{"compound": "Rh substituting for Al at the asymmetric 52.2° grain boundary (3 -4 0)/(2 -11 10) (Σ75) in CsCl-type RhAl", "system": "lowest arrangement found, 3.01 antisite atoms per nm²", "method": "r²SCAN", "remark": "not checked against measurements", "avg. segregation energy per anti-site atom (ref. substitutional site in bulk RhAl, negative = attractive) [eV]": -1.41}
{"compound": "initially bare Cu(100), after adsorbing 7.9 Br per nm²", "system": "1.01 nm² cell", "method": "rev-vdW-DF2//r2SCAN+rVV10", "remark": "r2SCAN+rVV10 missed its lab check on level shifts", "work function [eV]": 5.13, "change in work function from the unmodified surface [eV]": 0.37}
{"compound": "polar orthorhombic ZrO₂ (space group 29) with a cation-site Si fraction of 6.25%", "system": "Zr₃₀Si₂O₆₄ SQS (one configuration), (001) film strained biaxially by -1%, collective polarization reversal with role reversal of polar and spacer layers", "method": "HSE06 on r2SCAN+rVV10 geometries", "remark": "not checked against measurements", "switching barrier Eb [meV per formula unit]": 14.7}
{"compound": "gas-phase reaction Mg(thd)2 + HF → MgF(thd) + Hthd", "system": "thd: 2,2,6,6-tetramethyl-3,5-heptanedionato", "method": "PBE0-D3(BJ)", "remark": "not checked against measurements", "enthalpy of reaction at 298 K [kJ mol⁻¹]": 70.4, "molar reaction entropy Δ_rS_m at 298 K and 1 bar [J/(mol K)]": 62}
{"compound": "an O vacancy in amorphous InGaZnO4 (cooled at 270 K/ps)", "system": "168-atom sample no. 3", "method": "r2SCAN + transition-state theory", "remark": "a learned potential made the glass; not checked against measurements; corrected for the glass's own relaxation", "activation energy for defect diffusion (charge +2, 100–400 °C) [eV]": 1.37, "log10 of the Arrhenius prefactor of the diffusivity in cm²/s for charge +2 between 100 and 400 °C": -1.9}
{"compound": "filled Re3B-type V₃PN", "method": "RPBE", "lattice constant a [Å]": 3.1264, "b [Å]": 9.8152, "c-axis lattice parameter [Å]": 7.4055}
{"compound": "bare Ru(0001)", "system": "reaction Ru(PhEt)(Et-chd) → Ru(PhEt)* + Et-chd* (Ru(PhEt)(Et-chd) = (1-ethyl-1,4-cyclohexadiene)(ethylbenzene)ruthenium) at a full inhibitor layer of (dimethylamino)trimethylsilane (bound by SiMe3(NMe2) → SiC5H14N* + ½ H2; 1.9 per nm²), less one molecule per cell,, 1.57 nm² cell", "method": "optB88-vdW//r2SCAN+rVV10", "remark": "not checked against measurements; the inhibitors move aside, over an unknown barrier", "energy change of reaction from isolated reactants to adsorbed products [eV]": -1.82}
{"compound": "AuAl₂", "space_group": "Fm-3m, No. 225", "system": "Fᵢ diffusion, at the highest-energy saddle point for 3D diffusion, F coordinated by 3 Al", "method": "r²SCAN", "net Bader charge of fluorine [e]": -0.96, "F Bader volume [Å³]": 10.7}
{"compound": "fully H-covered Si(110) (one terminal H per top Si)", "system": "Mo atom (in Cl2HMoO2; bonded to 2 O, H and 2 Cl) of reacted MoO2Cl2 (turned into Cl2HMoO2 (with H from the slab, on Si)), adsorbate coverage of 0.80 per nm²", "method": "r2SCAN+rVV10", "remark": "other products may be lower", "distance from Mo to its nearest bonded O neighbour [Å]": 1.66, "maximum Mo–O bond length [Å]": 1.86, "bond length d(Mo-H) [Å]": 1.69, "distance from Mo to its nearest bonded Cl neighbour [Å]": 2.29, "maximum Mo–Cl bond length [Å]": 2.30, "height above the topmost non-hydrogen atom of the adsorbate-free surface [Å]": 3.1}
{"compound": "NiAl", "space_group": "Pm-3m, No. 221", "system": "vacancy-assisted tantalum migration, Al-site substitutional–vacancy pair, vacancy also on the Al site", "method": "PBEsol on r2SCAN geometries", "remark": "not checked against measurements", "solute–vacancy binding enthalpy at 0 K (positive when the pair is bound) [eV]": 0.34}
{"compound": "gas-phase reaction SiMe3(OMe) + HF → SiMe3F + MeOH", "method": "r2SCAN-D4//PBE0-D3(BJ)", "remark": "not checked against measurements; the barrier from the reactants' complex may be much higher", "ΔH‡ (298 K), one step, relative to separated reactants [kJ mol⁻¹]": 59.9}
{"compound": "substitutional F at the O site in a-InGaZnO with In:Ga:Zn = 3:1:1", "system": "O site, d(O–In) = 2.10, 2.18, 2.23, 2.40 Å in the pristine structure", "method": "DD-PBE0", "remark": "a learned potential made the glass; not checked against measurements; one site in one model", "transition level (+1/-1) below Ec [eV]": -0.92}
{"compound": "amorphous ternary oxide containing indium and gallium in a mole ratio of 1 to 1", "system": "Ga atom (bonded to 4 O; 3.34 Å from the defect) at an O vacancy (charge +2; the missing O was bonded to 2 In and 1 Ga; nearest metals In at 2.1 Å, Ga at 2.5 Å, In at 2.6 Å, In at 3.2 Å and In at 3.3 Å)", "method": "r²SCAN", "remark": "such values missed their lab check; a learned potential made the glass; includes a lasting rearrangement of the glass", "⁷¹Ga NMR quadrupolar coupling parameter C_Q [MHz]": 10.3, "electric-field-gradient (EFG) asymmetry η": 0.72}
{"compound": "the aqueous cleavage of the In-O bond of In(OH)2(H2O)-OIn(OH)2(H2O) (a cluster model of In2O3) by NH3", "system": "3 further explicit waters, etchant at 1 mol/L, a path on which the metal first binds the new group", "method": "ωB97M-V/C-PCM//B3LYP-D4", "remark": "this method missed its lab check; the metal has fewer neighbors than in many solids, so may react far more easily than its film; the metal may hold too few waters; ωB97M-V's barriers on metals are below measured ones; forms with a further bridge, which can be much lower, were left out", "ΔG‡ at 25 °C (maximum rise in G from the reactants or any prior minimum) [kJ mol⁻¹]": 47.8, "base-10 logarithm of the per-bond Eyring rate in s⁻¹ at 25 °C and an etchant concentration of 1 mol L⁻¹": 4.4}
{"compound": "bare Mo(110)", "system": "reaction GaCl3 → GaCl2* + Cl* at a full inhibitor layer of (dimethylamino)trimethylsilane (bound by SiMe3(NMe2) → SiC5H14N* + ½ H2; 2.0 per nm²), less one molecule per cell,, 1.54 nm² cell, gas at 10 Pa", "method": "transition-state theory on r2SCAN+rVV10", "remark": "not checked against measurements; an upper limit; other bonds change too; with estimated vibrations", "log10 of the site-normalised net rate (s⁻¹) at 150 °C, parallel reactions not considered": 4.3, "log10 of the site-normalised net rate (s⁻¹) at 250 °C, parallel reactions not considered": 4.2, "log10 of the site-normalised net rate (s⁻¹) at 350 °C, parallel reactions not considered": 4.2}
{"compound": "freestanding ZrO₂ membrane with (011) faces and 8 cation layers, derived from the monoclinic P21/c polymorph", "system": "HF adsorbed on both faces, 1 per 38 Å² on each", "method": "r2SCAN+rVV10", "remark": "not checked against measurements", "mean d(cation–F) for 1-coordinate F at the surface [Å]": 1.93, "average Bader charge of surface F bonded to 1 cation [e]": -0.72, "mean cation–O bond length for 3-coordinate O at the surface [Å]": 2.11, "average net atomic charge (Bader) of surface oxygen with 3 cation neighbors [e]": -1.32, "average M–OH bond length for surface OH coordinated to 2 cations [Å]": 2.19, "mean QTAIM charge of surface OH with 2 nearest-neighbour cations [e]": -0.68}
{"compound": "beta-Si3N4", "space_group": "P63/m", "system": "P on Si's site next to interstitial H, charge +1, spin 1/2, about C1 symmetry, nucleus: N with 3 Si at 1.73 to 1.75 Å, 2.41 Å from the atom with the most spin", "method": "PBEsol on HSE06 geometries", "remark": "this charge is never the stable one", "¹⁴N Fermi contact hyperfine constant [MHz]": 4.60, "b(¹⁴N) in A∥ = a + 2b [MHz]": 3.06, "¹⁴N nuclear quadrupole coupling constant [MHz]": -2.13, "spin-up minus spin-down electron count in the atom's Voronoi cell [electrons]": 0.053}
{"compound": "amorphous In-Ga-Zn oxide (In:Ga:Zn = 1:4:1)", "system": "O atom (bonded to 3 Ga at 1.82 to 2.11 Å), defect-free, quenched sample 2", "method": "r²SCAN", "remark": "such values missed their lab check; a learned potential made the glass", "¹⁷O QCC (C_Q) [MHz]": 5.99, "electric-field-gradient (EFG) asymmetry η": 0.31}
{"compound": "amorphous mixed oxide of indium, gallium and zinc in the atomic proportions 2:1:2", "system": "O atom (bonded to 1 In and 2 Ga; 2.96 Å from the defect) at an O vacancy (charge 0; the missing O was bonded to 1 In and 2 Ga; nearest metals Ga at 1.6 Å, Ga at 1.6 Å, In at 2.7 Å, Ga at 3.2 Å and Zn at 3.3 Å)", "method": "r²SCAN", "remark": "not checked against measurements; a learned potential made the glass; with the core hole its sign may differ", "initial-state oxygen 1s core-electron binding energy minus its mean value in the film without defects [eV]": -0.41, "ΔEB(O 1s, initial state) with respect to the same site in the defect-free cell [eV]": -0.15}
{"compound": "hydroxyl-terminated α-Al₂O₃(0001) (15.3 μ-OH/nm²)", "system": "band of the O-H stretch of weakly hydrogen-bonded OH bonded to two Al (one mode per cell) at the reacting site after the step O-H* + HfI4 → O-HfI3* + HI, 1.4 nm² surface cell", "method": "rev-vdW-DF2", "remark": "not checked against measurements; the product may have lower forms", "IIR per cell (E ⊥ surface) [km/mol]": 6.7}
{"compound": "P42/nmc tetragonal Hf₀.₅Zr₀.₅O₂, Ga on 12.5% of cation sites, compensating O vacancies on 3.12% of O sites", "system": "polar-phase (111) in-plane lattice, ε∥ = +2%, this phase in its lowest-energy epitaxial orientation, single quasirandom Hf₁₄Zr₁₄Ga₄O₆₂ supercell", "method": "GGA-PBEsol", "remark": "not checked against measurements; the tetragonal cell is distorted, and is tetragonal only on average", "direction-averaged optical permittivity": 5.14}
{"compound": "gaseous MoO2Cl2", "system": "10 Pa mixed with 100 Pa of N₂", "method": "unimolecular rate theory on PBE0-D3(BJ)", "remark": "the same calculation in ωB97M-V missed its lab check on main-group rates", "log k upper limit (base 10, k in s⁻¹) for total one-step unimolecular decomposition at 100 °C": -40.6, "log k upper limit (base 10, k in s⁻¹) for total one-step unimolecular decomposition at 200 °C": -28.8, "log k upper limit (base 10, k in s⁻¹) for total one-step unimolecular decomposition at 300 °C": -21.3, "log k upper limit (base 10, k in s⁻¹) for total one-step unimolecular decomposition at 400 °C": -16.1}
{"compound": "reaction Ta((CH3)3CN)(N(CH3)2)3(g) + 3 [Al(CH3)2Cl]2(g) → Al3Ta(s) + 3 Al(CH3)Cl2(g) + CH3C(CH2)CH3(g) + 3 CH3NCH2(g) + 3/2 C2H4(g) + HCN(g) + 2 H2(g) + 5 CH4(g)", "method": "ωB97M(2) with measured sublimation enthalpies and rev-vdW-DF2's formation energy of the solid", "remark": "the same calculation in ωB97M-V missed its lab check", "enthalpy change of the reaction at 298 K [eV]": 8.90}
{"compound": "bare platinum(111)", "system": "reaction MoCl5 → MoCl4* + Cl* at a full inhibitor layer of acetic acid (bound by AcOH → C2H3O2* + ½ H2; 7.2 per nm²), surface cell area 1.67 nm²", "method": "optB88-vdW//r2SCAN+rVV10", "remark": "not checked against measurements; a surface atom is drawn up, over an unknown barrier; an inhibitor lifts off the surface, over an unknown barrier; an unconfirmed saddle; includes a rearrangement of the surface; the adsorbed precursor is ionized, so this holds only at about one per cell; the inhibitors move aside, over an unknown barrier", "activation barrier relative to the adsorbed state [eV]": 2.04}